Simulation summary

the ZrTa<sub>2</sub>C (100) surface [Cmmm, no. 65] (film thickness 4.8 Å) was studied in HSE06, where its calculated band gap equals 0.00 eV. Within HSE06, Au<sub>2</sub>Cu<sub>2</sub>Sn<sub>3</sub>Bi [P3m1, no. 156] is found to have a calculated band gap of 0.00 eV. the V<sub>4</sub>Rh<sub>5</sub> (100) surface [I4/mmm, no. 139] (film thickness 8.0 Å) was studied in LDA, where its calculated band gap equals 0.00 eV. Within HSE06, the (100) surface of CoAuCu4Sn6 [C2/m] (12.5 Å film) is found to have a calculated band gap of 0.00 eV. Within PBEsol, ScAgSe2 [P-3m1] is found to have a calculated band gap of 0.39 eV. Within HSE06, Ba2PI [R-3m] is found to have a calculated band gap of 2.01 eV. Within r2SCAN, the (100) surface of SrCaGe [P4/nmm] (12.2 Å film) is found to have a calculated band gap of 0.28 eV. TiCr<sub>3</sub>Te<sub>8</sub> [R-3m, no. 166] was studied in r²SCAN+rVV10, where its calculated band gap equals 0.00 eV. NbMnCoGa [F-43m, no. 216] was studied in PBEsol+DMFT, where its calculated band gap equals 0.00 eV. the InAlPAs (100) surface [Pmm2, no. 25] (film thickness 10.2 Å) was studied in r2SCAN, where its calculated band gap equals 1.27 eV. Sr<sub>3</sub>In<sub>4</sub>Ga<sub>2</sub> [C2/m, no. 12] was studied in r²SCAN+SOC, where its calculated band gap equals 0.00 eV. Within PBEsol, Li<sub>2</sub>CdCoN<sub>2</sub> [Cm, no. 8] is found to have a calculated band gap of 0.00 eV.